According to derived from HSE06, and from the study of doping limits (r2SCAN, against HSE06's band edges), CuAlTeSe in I212121 has a span between the two doping limits of 1.12 eV.
According to r2SCAN+rVV10, LiDySe2 in R-3m has a volume of 22.8 Å³ per atom.
At the HSEsol level, Pb7CrSn8Te16 in P1 shows a formation energy of -0.34 eV per atom.
At the r2SCAN level, the (211) surface of NiRuGa2 in P4/mmm (no spin) shows a surface energy of 1.71 J/m².
At the HSE06+D3 level, InGeTe3 in R-3 shows a magnetic moment of 0.00 μB per atom.
At the r2SCAN+rVV10 level, YMnSi in P4/nmm shows a formation energy of -0.69 eV per atom.
According to r2SCAN, NiSeO4 in Cmcm has a bulk modulus of 86 GPa.
At the r2SCAN level, the delafossite CuInO2(01-12) surface shows an adsorption energy of H2O on a metal or metalloid ion of -0.75 eV, an adsorption energy of NH3 on a metal or metalloid ion of -0.95 eV and an adsorption energy of H2O on a metal or metalloid ion less that of NH3 of 0.20 eV.